Within hybrid DFT (HSE06), a substitutional iridium impurity at the hafnium site (Ir_Hf) in monoclinic hafnium dioxide (charge +2, spin 3/2, about C1 symmetry, nucleus: Ir with 6 O at 1.86 to 2.01 Å, part of the defect and with the most spin) (remark: the ground state is unsure) is found to have a net spin on the atom (in its Voronoi cell) of 1.641 electrons, a net s spin on the atom (in its PAW sphere) of 0.094 electrons, a net p spin on the atom (in its PAW sphere) of 0.012 electrons, a net d spin on the atom (in its PAW sphere) of 1.645 electrons and a net f spin on the atom (in its PAW sphere) of 0.001 electrons.